(11-20) MnTiAsSb surface (P3m1), 5.6 Å slab by PBEsol -> net spin moment 0.87 μ_B/atom
(1 0 0) CoPd surface (Pmmn), 7.9 Å slab by LDA -> net spin moment 1.12 μ_B/atom
CoAg (P-6m2), (11-20) surface, 9.3 Å film by PBEsol -> net spin moment 0.87 μ_B/atom
NbMoV2S8 (Pmmm) by PBE -> net spin moment 0.09 μ_B/atom
Mn2ZnS3 (Immm), (001) surface, 16.0 Å film by PBEsol (remark: not the ground state) -> net spin moment 1.45 μ_B/atom
CrAu4 (I4/m) by PBE -> net spin moment 0.77 μ_B/atom
CoPtNi (P3m1), (11-20) surface, 4.0 Å film by PBE -> net spin moment 1.06 μ_B/atom
ordered Hf0.5Ti0.5Si, (010)-oriented film, ca. 10 Å thick, in the ordered crystal's own setting, outermost Hf sites occupied by Ta by PBE -> net spin moment 0.04 μ_B/atom